Simulation summary

With rev-vdW-DF2, we obtain for HN(CH3)2 on (010)-oriented NiSi with a mixed Ni/Si terminating layer (crystal axes chosen so that b < a < c) a shortest N–Si bond length between adsorbate and surface of 2.00 Å and an intra-adsorbate C–N bond length of 1.49 Å.